Calculations on a (11-20)-oriented surface of indium sulfide (R-3c, no. 167) (thickness t = 13.1 Å) with r2SCAN yield an electron affinity of 5.6 eV.

Calculations on the v_S^0 defect (site 3 of 4) in S4 Se1 Te1 Zn6 (Cm, no. 8) (calculated in a cell of 36 atoms) with HSE06 yield a mean outward shift of the defect site's first shell of neighbours of -0.171 Å and a largest shift of a host atom of 0.772 Å.

Calculations on the (100) surface of Cs2CuMnCl6 (I4/mmm) (3.6 Å film) with PBEsol yield an electron affinity of 4.7 eV.

Calculations on Au1 Cs3 Rb2 Sb2 (R-3m, no. 166) with PET-OMAD-S (machine-learned potential) yield a formation energy of -0.5 eV per atom.

Calculations on the As_Se defect (next to 2 Ti and 1 Zr) in a sheet of ordered Hf0.25Zr0.25Ti0.5Se2 (1 of 32 replaced) with MACE-MPA-0 (machine-learned potential) yield a substitution energy of 1.6 eV.

Calculations on the Al_Ga^0 defect (site 1 of 2) in Al2 Ga3 In1 P6 (C222, no. 21) (calculated in a cell of 24 atoms) with r²SCAN+D3(BJ) yield a theoretical widest gap near the Fermi level of 1.856 eV and a theoretical gap between filled and empty levels of 1.856 eV.

Calculations on a sheet of CaTlBr3 (P21/m) (1 layer) with HSE06 yield an ionization energy of 7.0 eV.

With MS0, we obtain for a (0001)-oriented surface of Bi1 La1 O3 (R-3, no. 148) (thickness t = 9.9 Å) an ionization energy of 2.2 eV.

With LDA, we obtain for the (001) surface of TaPt8 (I4/mmm) (3.9 Å film) (remark: doubtful: it includes the strain energy of another functional's geometry) a surface energy of 2.8 J/m².

With r2SCAN, we obtain for V substituting for Zn in Cd2HgZnTe4 (Amm2) (1 in 4) a theoretical gap between filled and empty levels of 0.110 eV.

Calculations on the Mo_Cr defect in Cr1 Pt5 (Amm2, no. 38) (1 of 6 replaced) with PBEsol yield a substitution energy of -0.7 eV.

With r2SCAN, we obtain for the (001) surface of ZrTiO4 (C2/m) (14.4 Å film) an electron affinity of 3.4 eV.

Calculations on MgCd3Te2Se2 (Cmm2) with HSE06 yield a volume of 31 Å³ per atom.

Calculations on W2C3 (Imm2) with revTPSS yield a density of states within about 0.4 eV of the Fermi level of 0.359 states/eV per atom.

Calculations on the Br_Se defect in Co1 Hf6 Se2 (P31m, no. 157) (1 of 6 replaced) with vdW-DF3-opt1 (remark: doubtful: it includes the strain energy of another functional's geometry) yield a substitution energy of 1.9 eV.

Calculations on the S_N defect (site 1 of 3) in C1 Hf1 N1 Zr1 (P3m1, no. 156) (1 of 9 replaced) with r2SCAN yield a lattice constant a of 3.298 Å, a lattice constant c of 16.14 Å, a mean distance from the doped site to its 6 nearest neighbours of 2.525 Å and a change in volume per atom of 2.610 %.

With HSE06, we obtain for the O_P defect (site 3 of 3) in Al3 Ga4 P7 (R3, no. 146) (1 of 21 replaced) (remark: doubtful: the moment doesn't fit the electron count, so bands are partly filled on this k-mesh) a theoretical widest gap near the Fermi level of 1.320 eV, a theoretical gap between filled and empty levels of 0.000 eV, a net spin moment of the cell of 0.749 μB and a largest spin moment on one atom of 0.045 μB.

Calculations on Sc substituting for Hf in HfV2O7 (Pa-3) (1 in 4) with r²SCAN+rVV10 yield a substitution energy of 3.1 eV.

Calculations on Br6 Cs2 Hg1 Pt1 (I4/mmm, no. 139) with HSE06 yield a theoretical widest gap near the Fermi level of 2.000 eV and a theoretical gap between filled and empty levels of 2.000 eV.

With PET-MAD-S 1.6 (machine-learned potential), we obtain for a (110)-oriented surface of Rh1 Ru4 Sc5 (P4/mmm, no. 123) (thickness t = 6.7 Å) a surface energy of 2.2 J/m².

With PBEsol+D3(BJ), we obtain for the v_Al^0 defect (site 4 of 4) in ordered In0.2Al0.8As0.4Sb0.6 (Cm, no. 8) (30-site supercell, all Δμ = 0 relative to the elemental phases) (remark: doubtful: it includes the strain energy of another functional's geometry) a formation energy of 2.8 eV.

With HSE06, we obtain for the Pd_Ni defect in wolframite nickel tungstate (with 12.5% palladium) (remark: not the ground state) a theoretical widest gap near the Fermi level of 2.937 eV, a theoretical gap between filled and empty levels of 2.937 eV, a net spin moment of the cell of 12 μB and a largest spin moment on one atom of 1.760 μB. When undoped NiWO4 (wolframite, P2/c) is measured, the band gap is 2.97 eV.

With BEEF-vdW, we obtain for the S_P defect in skutterudite YRu4P12 (1 of 24 replaced) (remark: doubtful: it includes the strain energy of another functional's geometry) a substitution energy of -0.2 eV.

With r2SCAN, we obtain for ordered Zr1.5Ti0.5MoN3 (P-1, no. 2) a density of states within about 0.4 eV of the Fermi level of 0.392 states/eV per atom.